Calculated properties

At the r2SCAN meta-GGA level, Pt2AuCu (space group P4/mmm) shows a basal-plane resistivity scaling figure of merit (ρ_0λ) of 6.841 10⁻¹⁶ Ω m² and a ρλ along the c-axis of 10.67 10⁻¹⁶ Ω m². According to PET-OMAD-S (machine-learned potential), ordered BeZn0.5Hg0.5S2 (space group P-42m) (ε_biax = +1% in the (001) plane, all other strains zero) has a strain energy of 1.893 meV per atom and an average in-plane normal stress (+ tensile, − compressive) of 1.655 GPa. According to r²SCAN+rVV10+SOC, InGa2Te2Se (space group Cm) has an atomic volume of 30.6 Å³/atom. According to vdW-DF-cx, MnPbO3 (space group R-3) has a maximum spin magnetic moment on a single atom of 2.603 μB. According to DFT (PBEsol), SbGeSi6 (space group R3) has a formation energy per atom of 0.19 eV atom⁻¹. According to r2SCAN meta-GGA, Mg2CdZnO4 (space group Amm2) has an atomic volume of 12.9 Å³/atom. According to M08-SO, LaSeO3F (space group P-1) (-3% uniaxial strain along [001]) has a calculated energy band gap of 8.41 eV. At the r2SCAN meta-GGA level, CrAl3 (space group I4/mmm) shows a magnetic moment of 0.00 μB/atom. At the DFT (PBEsol) level, LiLuNiSn (space group F-43m) shows a compression modulus of 95 GPa. At the r2SCAN meta-GGA level, Cd3Hg2Zn2Se7 (space group R3m) shows a calculated energy band gap of 0.36 eV. At the HISS level, Ti3AuN (space group Pm-3m) ((001) in-plane biaxial strain of +2%) shows an atomic volume of 14.0 Å³/atom. At the r2SCAN meta-GGA level, PdAuSn4 (space group P4/mmm) shows a lattice parameter a of 4.652 Å, a c-axis lattice parameter of 6.646 Å, a density of 8.983 g/cm3, an average nearest-neighbor distance ⟨d_NN⟩ of 2.837 Å and a mean bond length at the Pd site for 8-fold coordination of 2.827 Å. According to MN15-L, Ba2HfMnO6 (space group Fm-3m) (remark: not the ground state) has a magnetic moment of 0.30 μB/atom. At the r2SCAN meta-GGA level, MnCo4Al2In (space group Pmmm) (remark: doubtful) shows a density of states within about 0.2 eV of the Fermi energy of 0.362 states/eV per atom, a spin polarization around the Fermi energy of 49.90 % and a maximum spin magnetic moment on a single atom of 3.321 μB. According to mTASK, ScO2 (space group P-1) has a density of states within about 0.2 eV of the Fermi energy of 0.293 states/eV per atom. According to BLYP, YCuAl5 (space group P4/mmm) has a density of states within about 0.2 eV of the Fermi energy of 0.387 states/eV per atom. At the GFN1-xTB (tight binding) level, ordered InAs0.8Sb0.2 (space group R3m) (under 1 GPa pressure) shows an atomic volume of 28.8 Å³/atom. According to r2SCAN meta-GGA, La2PdPtIn2Ga4 (space group C222) has an atomic volume of 21.0 Å³/atom. At the MACE-MPA-0 (machine-learned potential) level, Mo2PtB2 (space group Immm) (remark: without LO-TO splitting) shows an ω_max(Γ) of 712 1/cm. At the HISS level, Zr3Se4Te2 (space group P-3m1) (constrained to the Sn3Se4Te2 lattice) shows a calculated lowest direct band-gap energy E_dir of 1.019 eV. According to HSE06 hybrid DFT, Cu2GeSSe2 (space group Cmc21) has a calculated energy band gap of 1.12 eV. At the r2SCAN meta-GGA level, K2Na2MgZn3P4 (space group Fmm2) (+3% uniaxial strain along [100], other dimensions held) shows a calculated energy band gap of 1.20 eV. According to HSE06 hybrid DFT, Ga2AlB2N5 (space group Imm2) (at 2 GPa) has a calculated lowest direct band-gap energy E_dir of 4.210 eV. According to DFT (PBEsol), Lu2ZrInO (space group P4/mmm) has a compression modulus of 110 GPa. At the r2SCAN meta-GGA level, Nb2TaMo3 (space group Cmm2) shows a density of states within about 0.2 eV of the Fermi energy of 0.714 states/eV per atom, a direction-averaged ω_p of 6.862 eV and a direction-averaged ρλ of 7.709 10⁻¹⁶ Ω m². At the r²SCANh level, RbCd4P2As (space group R-3m) shows a calculated lowest direct band-gap energy E_dir of 0.717 eV. At the DFT (PBEsol) level, LaPd2Al3 (space group P6/mmm) shows an elastic tensor component C33 of 215.3 GPa, an elastic tensor component C44 of 59.71 GPa, a ν (Hill average) of 0.285, a longitudinal acoustic velocity (polycrystalline average) of 5.409 km s⁻¹, a polycrystalline transverse sound velocity of 2.965 km s⁻¹ and a Debye temperature from elastic wave velocities of 374.1 K. At the vdW-DF2 level, SrSbAs2 (space group C2/m) shows an atomic volume of 31.7 Å³/atom. At the MACE-MPA-0 (machine-learned potential) level, Sr2As2O2Se3 (space group C2/m) shows an atomic volume of 23.0 Å³/atom. According to r²SCAN+SOC, ordered In0.25Ga0.75P0.75As0.25 (space group R3m) has a formation energy per atom of -0.43 eV atom⁻¹. According to r²SCAN+rVV10, Ag2Au2Sn (space group Cm) has a calculated energy band gap of 0.00 eV. According to TM, Li4HF3 (space group Pm-3m) (+2.25% shear strain between [110] and [001]) has a strain energy of 0.745 meV per atom and a tangential stress of 1.381 GPa.